Computed values

r²SCAN gives monoclinic Ag4Al7 (Cm, monoclinic) an interband contribution to ε_2 at 3 eV of 11 and an interband contribution to ε_2 at 5 eV of 2.4.

r²SCAN gives orthorhombic Y3Ir2Ga7 (Cmmm, orthorhombic) an interband contribution to ε_2 at 3 eV of 8.2 and an interband contribution to ε_2 at 5 eV of 9.5.

r²SCAN predicts that Zr3SbN (Cmcm) has an interband contribution to ε_2 at 0.5 eV of 58, an interband contribution to ε_2 at 0.75 eV of 44, an interband contribution to ε_2 at 1 eV of 33, an interband contribution to ε_2 at 1.25 eV of 27, an interband contribution to ε_2 at 1.5 eV of 29 and an interband contribution to ε_2 at 2 eV of 19.

r²SCAN gives rock-salt thorium monosulphide an interband contribution to ε_2 at 0.5 eV of 23, an interband contribution to ε_2 at 0.75 eV of 11, an interband contribution to ε_2 at 1 eV of 69, an interband contribution to ε_2 at 1.25 eV of 25, an interband contribution to ε_2 at 1.5 eV of 12 and an interband contribution to ε_2 at 2 eV of 4.8.

r2SCAN+rVV10 gives tetragonal CuAuTe2 (I-42d, tetragonal) an interband contribution to ε_2 at 3 eV of 1.1 and an interband contribution to ε_2 at 5 eV of 10.

r²SCAN gives IrCu3 (P4/nmm) an interband contribution to ε_2 at 0.5 eV of 78, an interband contribution to ε_2 at 0.75 eV of 60, an interband contribution to ε_2 at 1 eV of 56, an interband contribution to ε_2 at 1.25 eV of 55, an interband contribution to ε_2 at 1.5 eV of 37 and an interband contribution to ε_2 at 2 eV of 25.

r2SCAN+rVV10 predicts that tetragonal Sr2CoN (P4/mmm, tetragonal) has an interband contribution to ε_2 at 0.5 eV of 30, an interband contribution to ε_2 at 0.75 eV of 24, an interband contribution to ε_2 at 1 eV of 16, an interband contribution to ε_2 at 1.25 eV of 11, an interband contribution to ε_2 at 1.5 eV of 8.5 and an interband contribution to ε_2 at 2 eV of 12.

r²SCAN predicts that tetragonal Y5IrSe4 (I4/mmm, tetragonal) has an interband contribution to ε_2 at 0.5 eV of 43, an interband contribution to ε_2 at 0.75 eV of 30, an interband contribution to ε_2 at 1 eV of 18, an interband contribution to ε_2 at 1.25 eV of 7.3, an interband contribution to ε_2 at 1.5 eV of 4.5 and an interband contribution to ε_2 at 2 eV of 4.8.

r²SCAN predicts that tetragonal YPd2Cu (I4/mmm, tetragonal) has an interband contribution to ε_2 at 3 eV of 15 and an interband contribution to ε_2 at 5 eV of 7.3.

r²SCAN predicts that hexagonal TiPdZn (P63/mmc, hexagonal) has an interband contribution to ε_2 at 0.5 eV of 32, an interband contribution to ε_2 at 0.75 eV of 44, an interband contribution to ε_2 at 1 eV of 42, an interband contribution to ε_2 at 1.25 eV of 47, an interband contribution to ε_2 at 1.5 eV of 38 and an interband contribution to ε_2 at 2 eV of 28.

r²SCAN gives CaNiGe3 (I4mm) an interband contribution to ε_2 at 0.5 eV of 52, an interband contribution to ε_2 at 0.75 eV of 47, an interband contribution to ε_2 at 1 eV of 44, an interband contribution to ε_2 at 1.25 eV of 23, an interband contribution to ε_2 at 1.5 eV of 18 and an interband contribution to ε_2 at 2 eV of 24.

r2SCAN+rVV10 gives PdRh3Se8 (C2/m) an interband contribution to ε_2 at 0.5 eV of 36, an interband contribution to ε_2 at 0.75 eV of 36, an interband contribution to ε_2 at 1 eV of 38, an interband contribution to ε_2 at 1.25 eV of 24, an interband contribution to ε_2 at 1.5 eV of 18 and an interband contribution to ε_2 at 2 eV of 18.

r²SCAN gives antiperovskite Yb3SnO an interband contribution to ε_2 at 3 eV of 11 and an interband contribution to ε_2 at 5 eV of 7.6.

r²SCAN gives orthorhombic LaCuZn3 (Cmcm, orthorhombic) an interband contribution to ε_2 at 3 eV of 6.6 and an interband contribution to ε_2 at 5 eV of 7.2.

r²SCAN gives orthorhombic tricopper silicide (Pmmm, orthorhombic) an interband contribution to ε_2 at 0.5 eV of 41, an interband contribution to ε_2 at 0.75 eV of 46, an interband contribution to ε_2 at 1 eV of 32, an interband contribution to ε_2 at 1.25 eV of 22, an interband contribution to ε_2 at 1.5 eV of 20 and an interband contribution to ε_2 at 2 eV of 14.

r²SCAN predicts that hexagonal ScCuGe (P63mc, hexagonal) has an interband contribution to ε_2 at 0.5 eV of 2.2, an interband contribution to ε_2 at 0.75 eV of 7.3, an interband contribution to ε_2 at 1 eV of 18, an interband contribution to ε_2 at 1.25 eV of 15, an interband contribution to ε_2 at 1.5 eV of 14 and an interband contribution to ε_2 at 2 eV of 38.

r²SCAN gives orthorhombic Ta3MoCo2 (Fmm2, orthorhombic) an interband contribution to ε_2 at 0.5 eV of 87, an interband contribution to ε_2 at 0.75 eV of 61, an interband contribution to ε_2 at 1 eV of 48, an interband contribution to ε_2 at 1.25 eV of 43, an interband contribution to ε_2 at 1.5 eV of 39 and an interband contribution to ε_2 at 2 eV of 31.

r²SCAN predicts that monoclinic Ti4NbMn (C2/m, monoclinic) has an interband contribution to ε_2 at 3 eV of 19 and an interband contribution to ε_2 at 5 eV of 9.8.

r²SCAN predicts that YTaPd6 (P4/mmm) has an interband contribution to ε_2 at 0.5 eV of 18, an interband contribution to ε_2 at 0.75 eV of 20, an interband contribution to ε_2 at 1 eV of 18, an interband contribution to ε_2 at 1.25 eV of 18, an interband contribution to ε_2 at 1.5 eV of 21 and an interband contribution to ε_2 at 2 eV of 38.

r²SCAN gives orthorhombic Pd6Cu5Zn (Cmmm, orthorhombic) an interband contribution to ε_2 at 3 eV of 9.6 and an interband contribution to ε_2 at 5 eV of 5.5.

r²SCAN predicts that monoclinic TaNiP (P21/m, monoclinic) has an interband contribution to ε_2 at 3 eV of 17 and an interband contribution to ε_2 at 5 eV of 9.8.

r²SCAN gives orthorhombic CaAu4Sn5 (Immm, orthorhombic) an interband contribution to ε_2 at 0.5 eV of 86, an interband contribution to ε_2 at 0.75 eV of 49, an interband contribution to ε_2 at 1 eV of 43, an interband contribution to ε_2 at 1.25 eV of 28, an interband contribution to ε_2 at 1.5 eV of 25 and an interband contribution to ε_2 at 2 eV of 19.

r2SCAN+rVV10 predicts that tetragonal Ag2MgAlTe4 (I-4, tetragonal) has an interband contribution to ε_2 at 0.5 eV of 12, an interband contribution to ε_2 at 0.75 eV of 7.8, an interband contribution to ε_2 at 1 eV of 3.9, an interband contribution to ε_2 at 1.25 eV of 2.7, an interband contribution to ε_2 at 1.5 eV of 1.1 and an interband contribution to ε_2 at 2 eV of 0.98.

r²SCAN predicts that rhombohedral Sr2CaPd2Pt7 (R-3m, rhombohedral) has an interband contribution to ε_2 at 3 eV of 9.1 and an interband contribution to ε_2 at 5 eV of 4.7.